DFT results

Crystal; System; Functional; Remark; Result
an O vacancy near the interface of amorphous ZrO2 on amorphous Al2O3; 5.2 Å into the amorphous Al2O3 from interface 1, total charge +2, reaction: H in the O vacancy + H on a nearby anion → the vacancy + H2; r2SCAN + harmonic transition-state theory; "one path at one site in one model; only H's modes are counted, with one too many at the saddle; no tunnelling; not checked against measurements"; "forward-rate isotope ratio, H over D, at T = 125 °C 2.3; forward-rate isotope ratio, H over D, at T = 400 °C 1.6"
amorphous Ga-Zn-O with Ga:Zn = 2:1; "Ga atom (bonded to 4 O; 3.30 Å from the defect) at an O vacancy (charge +2; the missing O was bonded to 3 Ga; nearest metals Ga at 2.7 Å, Ga at 2.7 Å, Ga at 3.3 Å, Zn at 3.3 Å and Ga at 3.3 Å)"; HSE06 on r2SCAN geometries; "such values missed their lab check; a learned potential made the glass"; ⁷¹Ga QCC (C_Q) -20.8 MHz